- cubic YOF [F-43m]: PBEsol ΔSCF Stokes shift energy of trivalent cerium 0.14 eV
- α-Sr3P2O8: PBEsol ΔSCF Stokes shift energy of trivalent cerium 0.43 eV
- LaRb2BrF4 [P4/mmm]: PBEsol ΔSCF Stokes shift energy of trivalent cerium 0.13 eV, Ce³⁺ 5d-to-CB energy separation ΔE 0.61 eV
- CaF2 [Fm-3m]: PBEsol ΔSCF Stokes shift energy of trivalent cerium 0.09 eV
- YLuF6 [P-6]: PBEsol ΔSCF Stokes shift energy of trivalent cerium 0.67 eV
- YMgSi4N7 [P63]: PBEsol ΔSCF Stokes shift energy of trivalent cerium 0.57 eV